Computed values

Calculations on a surface O atom (bonded to H and Al, and to Al of the adsorbate; donating 2 H bonds to O; 0.3 Å above the adsorbate-free surface's top heavy atom) beside intact adsorbed AlCl3 on hydroxylated α-Al2O3(0001), with 15.3 bridging OH per nm² (coverage 0.73 per nm²) with r²SCAN+rVV10 yield a bond length O-H of 0.99 Å, a bond length O-Al of 1.95 Å, a bond length O-Al (to the adsorbate) of 1.82 Å and a shortest hydrogen-bond length from H to its acceptor (donated to O) of 1.93 Å.
Calculations on a surface C atom (bonded to 3 H, and to C of the adsorbate; 1.7 Å below the adsorbate-free surface's top heavy atom) beside reacted butanal (turned into C5H11O (with CH3 from the slab, on Si)) on CH₃-functionalized a-SiO₂ with 4.1 Si-CH₃ sites per nm² (θ = 0.69 nm⁻²) with PBEsol ΔSCF on r²SCAN+rVV10 geometries (remark: its lab check passed, but had no case like this; one small patch, and a learned potential made the glass; other products may be lower) yield a core-level C 1s binding energy (from the vacuum level of the adsorbate-free surface, calibrated to one measured line) of 289.16 eV.
With HSE06, we obtain for C_O in a stack of (010)-oriented m-HfO₂ between (110)-oriented W electrodes (1.4 angstrom from the electrode's outer atomic plane at interface no. 1, bonding partners 1 Hf and 2 W, 9.4×10¹³ per square centimetre) (remark: one site in one model; the defect moves or rebonds away from this site) a number of Bader electrons that the electrode gains from the defect of -0.50 and a Bader charge of the C atom of -1.80 e.
With HSE06 on r²SCAN geometries, we obtain for an O atom (bonded to 1 In, 1 Ga and 2 Zn; 2.85 Å from the defect) at interstitial H (charge +1; as a hydroxyl; nearest metals Ga at 2.4 Å, Zn at 2.7 Å, Zn at 2.8 Å, Zn at 2.9 Å and Ga at 3.0 Å) in a-In–Ga–Zn–O with cation ratio In:Ga:Zn = 3:1:1 (remark: such values missed their lab check; a learned potential made the glass) a quadrupole coupling C_Q of ¹⁷O of 3.09 MHz.
With HSE06 on r²SCAN geometries, we obtain for a Ga atom (bonded to 4 O; 1.70 Å from the defect) at an O vacancy (charge +2; the missing O was bonded to 1 In, 1 Ga and 1 Zn; nearest metals Ga at 1.7 Å, Zn at 2.4 Å, In at 2.9 Å, Zn at 3.1 Å and In at 3.6 Å) in a-InGaZnO₄ (cooling rate 270 K/ps) (remark: such values missed their lab check; a learned potential made the glass; the structure isn't a minimum in HSE06) a quadrupole coupling C_Q of ⁷¹Ga of 19.9 MHz.
Calculations on pyridine adsorbed on OH-terminated amorphous HfO₂ (6.7 OH nm⁻²) (1.19 nm² supercell, gas pressure 10 Pa) with transition-state theory on r²SCAN+rVV10 (remark: not checked against measurements; one patch of a glass that a learned potential made) yield a log10 of the equilibrium fractional coverage by the intact molecule, ignoring reactions (250 °C) of -0.7.
With PBEsol, we obtain for randomly placed interstitial H atoms in Mo (Im-3m) (12.0 per 100 lattice sites) a root-mean-square displacement of the atoms from their lattice sites of 0.06 Å, a largest principal strain against the perfect crystal at equal volume (in any cell, uncertain by up to 2 points) of 0.2 % and a mean number of Mo neighbors of an interstitial of 4.
Calculations on the band of the Si-H stretch of SiH3 bonded to Si (mixed with the symmetric Si-H stretch of SiH2 bonded to Ge and Si; 3 modes per cell) at the reacting site after the step Si2H6(g) → Si2H5* + H* (at neighbouring atoms of two dimers in one row (bare Si and bare Ge)) on bare silicon (001) surface with a 2×1 reconstruction (slab model with a cell area of 2.4 nm²) with r²SCAN+rVV10 (remark: the product may have lower forms) yield a harmonic wavenumber (intensity-weighted mean) of 2212 cm-1, an anharmonic wavenumber (Morse estimate) of 2134 cm-1 and a harmonic wavenumber with D in place of H of 1593 cm-1.
Calculations on dissociation of adsorbed OH into H* and O* on Rh(211) at an O precoverage of 7.5 nm⁻² (periodic surface cell of 1.07 square nanometres) with rev-vdW-DF2 (remark: not checked against measurements) yield a reaction energy (each species adsorbed separately) of 0.88 eV.
Calculations on β-Si₃N₄(0001) with 6.0 F and 6.0 NH per nm² and adsorbed SF₆ (intact molecule, surface coverage 0.67 nm^-2) with r²SCAN+rVV10 (remark: not checked against measurements) yield an adsorption energy (negative if bound) of -0.31 eV.
With HSE06 on r²SCAN geometries, we obtain for a Ga atom (bonded to 4 O; to 5 O without the defect; 3.41 Å from the defect) at interstitial H (charge +1; as a hydroxyl; nearest metals In at 2.7 Å, In at 2.7 Å, In at 2.8 Å, In at 3.2 Å and Ga at 3.4 Å) in a-In–Ga–Zn–O with cation ratio In:Ga:Zn = 2:1:1 (remark: such values missed their lab check; a learned potential made the glass) a quadrupole coupling C_Q of ⁷¹Ga of 11.9 MHz.
Calculations on the gas-phase DEA reaction Se(SiH₃)Cl + e⁻ → Se(SiH₃)⁻ + Cl with r²SCAN-D4//ωB97X-D3(BJ) (remark: not checked against measurements) yield a thermochemical threshold energy at 0 K of -0.11 eV.
With r²SCAN+rVV10//PBE0-D3(BJ), we obtain for the gas-phase reaction Al(iPr-amd)Cl2 → Al(CH3)Cl2 + CH3CH(CH3)NCNCH(CH3)CH3 (iPr-amd: N,N'-diisopropylacetamidinate) (remark: not checked against measurements) a reaction enthalpy at 298 K of 281.2 kJ/mol.
With r²SCAN+rVV10//rev-vdW-DF2, we obtain for the decomposition of surface-bound CCHCCHCHO to surface-bound CCHCCHCO and hydrogen adatom on Ru(0001) (remark: not checked against measurements) a reaction energy (each species adsorbed separately) of -0.39 eV.
With r²SCAN+rVV10//rev-vdW-DF2, we obtain for the reaction CH3OH* → CH2OH* + H* on Ru/Si-terminated CsCl-type RuSi(110) (remark: not checked against measurements) a reaction energy (each species adsorbed separately) of 0.56 eV.
With PBEsol ΔSCF on r²SCAN+rVV10 geometries, we obtain for a Si atom (in SiH2; bonded to 2 H, and to Si and Ge of the surface) of reacted SiH2 (inserted into a surface Ge-Si bond) on Si0.5Ge0.5(100)-(2×1), with one H on each dimer atom (coverage 0.82 per nm²) (remark: its lab check passed, but had no case like this; one random arrangement of the alloy; other products may be lower) a core-level Si 2p3/2 binding energy (from the vacuum level of the adsorbate-free surface, calibrated to one measured line) of 104.49 eV and a core-level Si 2p3/2 binding-energy shift (relative to the substrate's own line) of 0.41 eV.